Calculated properties

wurtzite Al0.75Sc0.25N co-doped with Zn on 8.33% of cation sites and O on 8.33% of anion sites (zero stress, single Al32Sc12Zn4N44O4 SQS, monodomain state) was studied in LDA (remark: not checked against measurements), where its e33 piezoelectric coefficient equals 2.59 C/m2, its e31 piezoelectric coefficient equals -0.77 C/m2, its e15 piezoelectric coefficient equals -0.30 C/m2 and its piezoelectric stress constant e31,f of a clamped thin film equals -2.35 C/m2.

An In atom (bonded to 5 O; 3.44 Å from the defect) at an O vacancy holding two H (charge 0; as two H on metals; the missing O was bonded to 1 In and 2 Ga; nearest metals Ga at 1.9 Å, Ga at 2.0 Å, In at 2.2 Å, In at 3.2 Å and Ga at 3.2 Å) in a-InGaO (In:Ga = 1:1) was studied in r2SCAN (remark: not checked against measurements; a learned potential made the glass; with the core hole its sign may differ), where its initial-state contribution to the In 1s binding energy shift from the average over In atoms in the defect-free film equals 0.68 eV and its In 1s binding energy shift without final-state effects, relative to the same atom in the absence of the defect equals 0.04 eV.

the reaction AlH2(Me-amd)* → AlH2* + Me-amd* on Al-terminated RuAl(100) (Me-amd: N,N'-dimethylacetamidinate) was studied in rev-vdW-DF2 (remark: this method missed its lab check; the saddle is mainly another motion than the bond's breaking), where its forward barrier E_a,fwd, referenced to the adsorbed reactant equals 0.54 eV and its apparent activation energy relative to the gas-phase reactant equals -1.94 eV.

A surface Ta atom (bonded to 10 Ta, and to 2 O and C of the adsorbate; level with the adsorbate-free surface's top heavy atom) beside reacted acetic acid (split into C2H3O (on Ta) and OH (on Ta)) on bare Ta(110) (coverage 0.81 per nm²) was studied in PBEsol ΔSCF on r2SCAN+rVV10 geometries (remark: other products may be lower), where its Ta 4f7/2 XPS peak position on a Fermi-referenced binding-energy scale calibrated with one measured line equals 22.31 eV and its XPS chemical shift of Ta 4f7/2 from the substrate component equals 0.75 eV.

Within B2GP-PLYP-D3(BJ)//ωB97X-D3(BJ), gaseous ReH3⁻ (quartet, anion of: rhenium trihydride) (remark: the ion may have a lower form) is found to have a sextet–quartet electronic energy gap, E(sextet) − E(quartet) of 0.32 eV.

An In atom (bonded to 6 O; 3.75 Å from the defect) at an O vacancy holding one H (charge -1; as H on metal; the missing O was bonded to 2 In and 1 Zn; nearest metals Zn at 1.7 Å, In at 1.7 Å, In at 2.3 Å, Zn at 3.2 Å and In at 3.3 Å) in InGaZnO4 (amorphous, low density, 5.53 g/cm³) was studied in r2SCAN (remark: such values missed their lab check, which had only other elements; a learned potential made the glass; metals trap two of the electrons, and in HSE06 such forms are almost never as stable as charge +1), where its QCC C_Q for In-115 equals 224 MHz and its quadrupolar asymmetry equals 0.76.

Within r2SCAN-D4/SMD//B3LYP-D4, the aqueous cleavage of the Sn-O bond of Sn(CH3)(OH)2-OSn(OH)2CH3 (a cluster model of a tin-oxo resist) by HF (3 further explicit waters, etchant at 1 mol/L, a path on which the metal first binds the new group) (remark: this method missed its lab check; includes the metal's uptake of water; the metal may hold too few waters; forms with a further bridge, which can be much lower, were left out) is found to have a complexation free energy at 25 °C (reactant complex minus separated reactants) of -12.9 kJ mol⁻¹, a Gibbs free energy of the first transition state (Sn-F bond formation) relative to the separated reactants at 25 °C of -12.7 kJ mol⁻¹, a ΔG for forming the first intermediate, with the bond unbroken and a new non-water ligand on the metal, from the separate reactants at 25 °C of -46.9 kJ mol⁻¹, a ΔG‡ of TS2 (2 H transfers) measured from the separated reactants at 25 °C of -12.9 kJ mol⁻¹, a ΔG of the second intermediate vs. separated reactants (bond intact, new ligand other than H2O on the metal, 25 °C) of -51.0 kJ mol⁻¹ and a free energy at 25 °C of the third activated complex (3 hydrogen transfers) with the separated reactants taken as zero of -19.0 kJ mol⁻¹.

Within HSE06 on r2SCAN geometries, an O atom (bonded to 2 Ga and 1 Zn; 3.34 Å from the defect) at interstitial H (charge +1; as a hydroxyl; nearest metals Ga at 2.3 Å, Ga at 2.4 Å, Ga at 2.5 Å, Ga at 2.5 Å and Ga at 3.1 Å) in a-GaZnO (Ga:Zn = 5:1) (remark: such values missed their lab check; a learned potential made the glass) is found to have a ¹⁷O QCC (C_Q) of 5.41 MHz.

Within RPBE on PBEsol geometries, H_i at the ⟨100⟩ edge dislocation in cubic tungsten (W) [Im-3m, #229] (b = ⟨100⟩, line direction ⟨011⟩, slip plane (011), defect spacing of 8.9 Å along the line) (remark: the same calculation in r2SCAN missed its lab check) is found to have an E_b to the dislocation, positive if attractive of 1.22 eV.

Within rev-vdW-DF2, the reaction Ru(chd)* + O* → Ru(cyclo[CH2CHCHCHCHCH])* + OH* on Ru(10-11) (chd: 1,3-cyclohexadiene) (remark: this method puts whole depositions too far uphill) is found to have a reaction energy E_rxn, non-interacting separate adsorbates of -0.07 eV.

A C atom (in C6H5S; bonded to 2 C and S, and to Mo of the surface) of reacted PhSH (split into C6H5S (on Mo) and H (on Mo)) on bare Mo(110) (coverage 0.89 per nm²) was studied in PBEsol ΔSCF on r2SCAN+rVV10 geometries (remark: its lab check passed, but had no case like this; other products may be lower), where its C 1s XPS peak position on a Fermi-referenced binding-energy scale calibrated with one measured line equals 284.63 eV.

Within r2SCAN+rVV10 on rescaled rev-vdW-DF2 geometries, Co/Si-terminated CoSi(100) with one Co atom 0.9 Å below the surface replaced by Ta (remark: the same calculation in rev-vdW-DF2 missed its lab check on pure metals; the slab may have a lower magnetic state; the clean slab may be magnetic) is found to have a substitution energy of Ta for Co relative to solid Ta and ferromagnetic bulk Co of 0.83 eV.

A Zn dopant on a Si site (Zn_Si) in β-silicon nitride (N_defect = 1e20 cm^-3, charge state -2, free-carrier scattering omitted) was studied in HSE06 (partly with r2SCAN force constants) + T-matrix and Boltzmann transport (remark: the same calculation in r2SCAN missed its lab check on dopants that give free carriers; the defect's scattering is probably a little low; this method makes the pure crystal's conductivity far too high), where its average rate of phonon scattering by defects at 2 THz from bond-stiffness changes alone equals 0.61 ns⁻¹, its average rate of phonon scattering by defects at 3 THz from bond-stiffness changes alone equals 9.1 ns⁻¹, its average rate of phonon scattering by defects at 4 THz from bond-stiffness changes alone equals 15 ns⁻¹, its average rate of phonon scattering by defects at 6 THz from bond-stiffness changes alone equals 150 ns⁻¹, its average rate of phonon scattering by defects at 8 THz from bond-stiffness changes alone equals 180 ns⁻¹ and its average rate of phonon scattering by defects at 12 THz from bond-stiffness changes alone equals 130 ns⁻¹.

An In atom (bonded to 6 O; 3.77 Å from the defect) at interstitial H (charge -1; as H on metal; nearest metals Zn at 1.7 Å, In at 1.8 Å, In at 3.1 Å, Zn at 3.1 Å and In at 3.3 Å) in a-InZnO (In:Zn = 1:1) was studied in LAK on r2SCAN geometries (remark: such values missed their lab check, which had only other elements; a learned potential made the glass; usually not the lowest form at this charge; includes a lasting rearrangement of the glass), where its QCC C_Q for In-115 equals 132 MHz.

cation-deficient wurtzite AlN with 2.08% of cation sites vacant to compensate O on 6.25% of anion sites ((0001) epilayer, biaxial strain ε_∥ = 0%, cell contents Al47N45O3) was studied in PBEsol (remark: not checked against measurements), where its open-circuit longitudinal sound velocity along the c axis equals 10.60 km s⁻¹.

the reaction Ir(MeCp)(chd)* → Ir(cyclo[CH2CHCHCHCHCH])(MeCp)* + H* on Ir(111) precovered with 7.4 O per nm² (1.61 nm² cell, chd: 1,3-cyclohexadiene) was studied in optB88-vdW//rev-vdW-DF2 (remark: the same calculation in rev-vdW-DF2 missed its lab check on clean surfaces' barriers; any barrier to entering the layer is left out), where its apparent activation energy relative to the gas-phase reactant equals -0.92 eV.